Formula	Space group	Case	Method	Result
cubic Mo₃Cu	Pm3̄n	-	DFT-HSE06	calculated Eg 0.00 eV
Ba4SSe3	R-3m	-	r2SCAN+D4	conduction-band effective mass 0.42 mₑ
TiP2O6F2	P-3m1	sheet, 1 layer	HISS	ionization energy 9.83 eV
A15 V₃Ir	-	Ru_Ir defect, site fraction 1/8	DFT-PBEsol	DOS within ~0.4 eV of EF 0.806 states/eV per atom